Q: What does MACE-MPA-0 (machine-learned potential) give for Co2 Sb2 Zr1 (I4/mmm) (remark: doubtful: it relaxed to a cell whose proportions differ from the given one's by over 8%)?
A: The bulk modulus B0 is 135 GPa.

Q: What does PBEsol give for ZrTi5O3 (P31m)?
A: The bulk modulus B0 is 190 GPa.

Q: What does PBEsol give for Ag1 Ca1 La1 Mg1 (P4mm)?
A: The bulk modulus B0 is 38 GPa.

Q: What does PBEsol give for C4 Mo1 Ti2 V1 (R3m)?
A: The bulk modulus B0 is 305 GPa.